First-principles data

SrB2O4 (space group Pccn) / DFT-r2SCAN / net magnetization 0.0 μB per atom
Cd2ZnSe2S (space group Cmc21) / a fit to the RPA's screening (on r2SCAN's bands) / inverse screening length μ 1.21 Å⁻¹
MgCdInAsSe2 (space group R3m), (10-17) surface / DFT-r2SCAN (remark: may be polar) / surface energy 0.6 J m⁻²
K3LiMg2Ge2O8 (space group Pca21) / DFT-HSE06 / calculated E_g^dir 5.31 eV
Sc3HfN4 (space group P63/mmc) / DFT-r2SCAN / volume per atom 11 Å³ per atom
SrGe2As2 (space group R-3m) / DFT-r2SCAN / heat of formation -0.5 eV atom⁻¹
Ir2WO6 (space group P-31m) / r2SCAN+U / compression modulus 280 GPa
HgInAlTe4 (space group I-4) / HSE06+D3 / calculated band gap 1.5 eV